{"compound": "Ag6HfF12", "space_group": "R-3", "method": "r2SCAN meta-GGA", "plasma frequency [eV]": 0.52, "rms Fermi velocity [×10⁵ m/s]": 0.55, "resistivity times mean free path [×10⁻¹⁶ Ω m²]": 108, "lowest plasma frequency [eV]": 0.37, "highest plasma frequency [eV]": 0.58, "resistivity times mean free path along best axis [×10⁻¹⁶ Ω m²]": 89.0}
{"compound": "CoTiB", "space_group": "Pnma, #62", "method": "r2SCAN meta-GGA", "plasma frequency [eV]": 2.97, "rms Fermi velocity [×10⁵ m/s]": 2.56, "resistivity times mean free path [×10⁻¹⁶ Ω m²]": 14.8, "lowest plasma frequency [eV]": 2.71, "highest plasma frequency [eV]": 3.33, "resistivity times mean free path along best axis [×10⁻¹⁶ Ω m²]": 12.1}
{"compound": "Ca3Pd9GeB2", "space_group": "P-3m1", "method": "r2SCAN meta-GGA", "plasma frequency [eV]": 3.16, "rms Fermi velocity [×10⁵ m/s]": 4.33, "resistivity times mean free path [×10⁻¹⁶ Ω m²]": 23.0, "lowest plasma frequency [eV]": 3.04, "highest plasma frequency [eV]": 3.39, "resistivity times mean free path along best axis [×10⁻¹⁶ Ω m²]": 19.3}
{"compound": "Ga3AuY2", "space_group": "Cm, #8", "method": "r2SCAN meta-GGA", "plasma frequency [eV]": 3.37, "rms Fermi velocity [×10⁵ m/s]": 4.38, "resistivity times mean free path [×10⁻¹⁶ Ω m²]": 21.5, "lowest plasma frequency [eV]": 3.09, "highest plasma frequency [eV]": 3.70, "resistivity times mean free path along best axis [×10⁻¹⁶ Ω m²]": 18.2}
{"compound": "TaHfMg2N4", "space_group": "P2/m, #10", "method": "r2SCAN meta-GGA", "plasma frequency [eV]": 4.28, "rms Fermi velocity [×10⁵ m/s]": 6.18, "resistivity times mean free path [×10⁻¹⁶ Ω m²]": 17.1, "lowest plasma frequency [eV]": 3.06, "highest plasma frequency [eV]": 5.18, "resistivity times mean free path along best axis [×10⁻¹⁶ Ω m²]": 11.9}
{"compound": "Au4GaAl", "space_group": "P21/c", "method": "r2SCAN meta-GGA", "plasma frequency [eV]": 6.62, "rms Fermi velocity [×10⁵ m/s]": 10.3, "resistivity times mean free path [×10⁻¹⁶ Ω m²]": 12.2, "lowest plasma frequency [eV]": 6.15, "highest plasma frequency [eV]": 7.28, "resistivity times mean free path along best axis [×10⁻¹⁶ Ω m²]": 10.4}
{"compound": "Pt2Ni2La3Ge4", "space_group": "Immm, #71", "method": "r2SCAN meta-GGA", "plasma frequency [eV]": 3.28, "rms Fermi velocity [×10⁵ m/s]": 3.30, "resistivity times mean free path [×10⁻¹⁶ Ω m²]": 16.8, "lowest plasma frequency [eV]": 2.47, "highest plasma frequency [eV]": 3.82, "resistivity times mean free path along best axis [×10⁻¹⁶ Ω m²]": 12.2}
{"compound": "Ta2PtSe4S2", "space_group": "C2/m", "method": "r²SCAN+rVV10", "plasma frequency [eV]": 2.09, "rms Fermi velocity [×10⁵ m/s]": 4.94, "resistivity times mean free path [×10⁻¹⁶ Ω m²]": 59.0, "lowest plasma frequency [eV]": 0.26, "highest plasma frequency [eV]": 3.49, "resistivity times mean free path along best axis [×10⁻¹⁶ Ω m²]": 21.8}
{"compound": "InBa2Si", "space_group": "Amm2, #38", "method": "r2SCAN meta-GGA", "plasma frequency [eV]": 1.81, "rms Fermi velocity [×10⁵ m/s]": 2.99, "resistivity times mean free path [×10⁻¹⁶ Ω m²]": 46.2, "lowest plasma frequency [eV]": 1.04, "highest plasma frequency [eV]": 2.21, "resistivity times mean free path along best axis [×10⁻¹⁶ Ω m²]": 31.9}
{"compound": "Sc2AgAu2Zn3", "space_group": "P-4m2", "method": "r2SCAN meta-GGA", "plasma frequency [eV]": 4.92, "rms Fermi velocity [×10⁵ m/s]": 5.70, "resistivity times mean free path [×10⁻¹⁶ Ω m²]": 12.6, "lowest plasma frequency [eV]": 4.79, "highest plasma frequency [eV]": 4.98, "resistivity times mean free path along best axis [×10⁻¹⁶ Ω m²]": 12.2}
{"compound": "Ag3Ba2LiSb4", "space_group": "P-4m2, #115", "method": "r²SCAN+rVV10", "plasma frequency [eV]": 4.16, "rms Fermi velocity [×10⁵ m/s]": 7.55, "resistivity times mean free path [×10⁻¹⁶ Ω m²]": 23.5, "lowest plasma frequency [eV]": 1.41, "highest plasma frequency [eV]": 4.99, "resistivity times mean free path along best axis [×10⁻¹⁶ Ω m²]": 16.7}
{"compound": "TaPd3Pt4", "space_group": "I4/mmm", "method": "r2SCAN meta-GGA", "plasma frequency [eV]": 3.82, "rms Fermi velocity [×10⁵ m/s]": 3.87, "resistivity times mean free path [×10⁻¹⁶ Ω m²]": 14.8, "lowest plasma frequency [eV]": 2.72, "highest plasma frequency [eV]": 4.27, "resistivity times mean free path along best axis [×10⁻¹⁶ Ω m²]": 12.1}
{"compound": "Cu2Zr3Si4", "space_group": "C2/m, #12", "method": "r2SCAN meta-GGA", "plasma frequency [eV]": 2.67, "rms Fermi velocity [×10⁵ m/s]": 4.53, "resistivity times mean free path [×10⁻¹⁶ Ω m²]": 33.4, "lowest plasma frequency [eV]": 2.46, "highest plasma frequency [eV]": 2.91, "resistivity times mean free path along best axis [×10⁻¹⁶ Ω m²]": 27.7}
{"compound": "PtY2N2", "space_group": "I4/mmm, #139", "method": "r2SCAN meta-GGA", "plasma frequency [eV]": 1.02, "rms Fermi velocity [×10⁵ m/s]": 3.61, "resistivity times mean free path [×10⁻¹⁶ Ω m²]": 203, "lowest plasma frequency [eV]": 0.96, "highest plasma frequency [eV]": 1.12, "resistivity times mean free path along best axis [×10⁻¹⁶ Ω m²]": 183}
{"compound": "Nb6ZnS8", "space_group": "P-3, #147", "method": "r2SCAN meta-GGA", "plasma frequency [eV]": 2.46, "rms Fermi velocity [×10⁵ m/s]": 3.55, "resistivity times mean free path [×10⁻¹⁶ Ω m²]": 30.8, "lowest plasma frequency [eV]": 1.44, "highest plasma frequency [eV]": 3.75, "resistivity times mean free path along best axis [×10⁻¹⁶ Ω m²]": 13.6}
{"compound": "U2Os2Zn", "space_group": "Immm", "method": "r2SCAN meta-GGA", "plasma frequency [eV]": 3.19, "rms Fermi velocity [×10⁵ m/s]": 2.28, "resistivity times mean free path [×10⁻¹⁶ Ω m²]": 13.8, "lowest plasma frequency [eV]": 2.84, "highest plasma frequency [eV]": 3.51, "resistivity times mean free path along best axis [×10⁻¹⁶ Ω m²]": 13.0}
{"compound": "Bi3Te", "space_group": "Pmm2, #25", "method": "r²SCAN+rVV10", "plasma frequency [eV]": 7.44, "rms Fermi velocity [×10⁵ m/s]": 10.3, "resistivity times mean free path [×10⁻¹⁶ Ω m²]": 9.91, "lowest plasma frequency [eV]": 6.92, "highest plasma frequency [eV]": 8.16, "resistivity times mean free path along best axis [×10⁻¹⁶ Ω m²]": 8.68}
{"compound": "GaPtNb2", "space_group": "P4/mmm, #123", "method": "r2SCAN meta-GGA", "plasma frequency [eV]": 5.77, "rms Fermi velocity [×10⁵ m/s]": 5.33, "resistivity times mean free path [×10⁻¹⁶ Ω m²]": 8.54, "lowest plasma frequency [eV]": 4.66, "highest plasma frequency [eV]": 6.25, "resistivity times mean free path along best axis [×10⁻¹⁶ Ω m²]": 7.55}
{"compound": "CaPtCd2", "space_group": "Pnma", "method": "r2SCAN meta-GGA", "plasma frequency [eV]": 3.88, "rms Fermi velocity [×10⁵ m/s]": 5.26, "resistivity times mean free path [×10⁻¹⁶ Ω m²]": 18.4, "lowest plasma frequency [eV]": 3.57, "highest plasma frequency [eV]": 4.39, "resistivity times mean free path along best axis [×10⁻¹⁶ Ω m²]": 15.0}
{"compound": "β-CeS2", "method": "r2SCAN meta-GGA", "plasma frequency [eV]": 0.26, "rms Fermi velocity [×10⁵ m/s]": 1.52, "lowest plasma frequency [eV]": 0.18, "highest plasma frequency [eV]": 0.33, "resistivity times mean free path along best axis [×10⁻¹⁶ Ω m²]": 956, "spin polarisation of current [%]": 100}
{"compound": "Ca2Rh2B", "space_group": "C2/c", "method": "r2SCAN meta-GGA", "plasma frequency [eV]": 3.05, "rms Fermi velocity [×10⁵ m/s]": 4.68, "resistivity times mean free path [×10⁻¹⁶ Ω m²]": 26.2, "lowest plasma frequency [eV]": 2.44, "highest plasma frequency [eV]": 3.89, "resistivity times mean free path along best axis [×10⁻¹⁶ Ω m²]": 17.1}
{"compound": "GaZnNb", "space_group": "P4/nmm, #129", "method": "r2SCAN meta-GGA", "plasma frequency [eV]": 2.72, "rms Fermi velocity [×10⁵ m/s]": 5.00, "resistivity times mean free path [×10⁻¹⁶ Ω m²]": 36.4, "lowest plasma frequency [eV]": 2.59, "highest plasma frequency [eV]": 2.96, "resistivity times mean free path along best axis [×10⁻¹⁶ Ω m²]": 31.7}
{"compound": "Pt3Mg3Y2La", "space_group": "Amm2, #38", "method": "r2SCAN meta-GGA", "plasma frequency [eV]": 3.02, "rms Fermi velocity [×10⁵ m/s]": 3.32, "resistivity times mean free path [×10⁻¹⁶ Ω m²]": 19.7, "lowest plasma frequency [eV]": 2.37, "highest plasma frequency [eV]": 3.91, "resistivity times mean free path along best axis [×10⁻¹⁶ Ω m²]": 11.7}
{"compound": "Ir2Zr4N", "space_group": "Fd-3m, #227", "method": "r2SCAN meta-GGA", "plasma frequency [eV]": 2.15, "rms Fermi velocity [×10⁵ m/s]": 2.09, "resistivity times mean free path [×10⁻¹⁶ Ω m²]": 23.9}
{"compound": "Ti4C2PS", "space_group": "P-6m2, #187", "method": "r2SCAN meta-GGA", "plasma frequency [eV]": 3.57, "rms Fermi velocity [×10⁵ m/s]": 3.96, "resistivity times mean free path [×10⁻¹⁶ Ω m²]": 15.8, "lowest plasma frequency [eV]": 2.82, "highest plasma frequency [eV]": 3.88, "resistivity times mean free path along best axis [×10⁻¹⁶ Ω m²]": 13.3}
{"compound": "PdRhMo", "space_group": "I4mm, #107", "method": "r2SCAN meta-GGA", "plasma frequency [eV]": 6.38, "rms Fermi velocity [×10⁵ m/s]": 5.00, "resistivity times mean free path [×10⁻¹⁶ Ω m²]": 6.84, "lowest plasma frequency [eV]": 4.46, "highest plasma frequency [eV]": 7.15, "resistivity times mean free path along best axis [×10⁻¹⁶ Ω m²]": 5.52}
{"compound": "GaRu5Mo2B2", "space_group": "P4/mbm, #127", "method": "r2SCAN meta-GGA", "plasma frequency [eV]": 3.21, "rms Fermi velocity [×10⁵ m/s]": 4.22, "resistivity times mean free path [×10⁻¹⁶ Ω m²]": 21.6, "lowest plasma frequency [eV]": 1.28, "highest plasma frequency [eV]": 5.26, "resistivity times mean free path along best axis [×10⁻¹⁶ Ω m²]": 8.33}
{"compound": "Bi3CuLa5", "space_group": "P6_3/mcm, #193", "method": "r²SCAN+rVV10", "plasma frequency [eV]": 2.27, "rms Fermi velocity [×10⁵ m/s]": 2.76, "resistivity times mean free path [×10⁻¹⁶ Ω m²]": 29.3, "lowest plasma frequency [eV]": 1.59, "highest plasma frequency [eV]": 3.23, "resistivity times mean free path along best axis [×10⁻¹⁶ Ω m²]": 15.7}
{"compound": "NiIn3", "space_group": "Cmcm", "method": "r2SCAN meta-GGA", "plasma frequency [eV]": 5.56, "rms Fermi velocity [×10⁵ m/s]": 8.73, "resistivity times mean free path [×10⁻¹⁶ Ω m²]": 14.8, "lowest plasma frequency [eV]": 5.15, "highest plasma frequency [eV]": 6.00, "resistivity times mean free path along best axis [×10⁻¹⁶ Ω m²]": 12.6}
{"compound": "CaPd3Ga2", "space_group": "P6/mmm", "method": "r2SCAN meta-GGA", "plasma frequency [eV]": 5.10, "rms Fermi velocity [×10⁵ m/s]": 9.34, "resistivity times mean free path [×10⁻¹⁶ Ω m²]": 19.9, "lowest plasma frequency [eV]": 2.49, "highest plasma frequency [eV]": 8.10, "resistivity times mean free path along best axis [×10⁻¹⁶ Ω m²]": 8.52}
{"compound": "Rh2Eu", "space_group": "Fd-3m, #227", "method": "r2SCAN meta-GGA", "plasma frequency [eV]": 4.16, "rms Fermi velocity [×10⁵ m/s]": 2.77, "resistivity times mean free path [×10⁻¹⁶ Ω m²]": 10.7, "spin polarisation of current [%]": -44}
{"compound": "Co2NbB4", "space_group": "Immm, #71", "method": "r2SCAN meta-GGA", "plasma frequency [eV]": 4.29, "rms Fermi velocity [×10⁵ m/s]": 5.03, "resistivity times mean free path [×10⁻¹⁶ Ω m²]": 13.9, "lowest plasma frequency [eV]": 3.57, "highest plasma frequency [eV]": 4.79, "resistivity times mean free path along best axis [×10⁻¹⁶ Ω m²]": 11.0}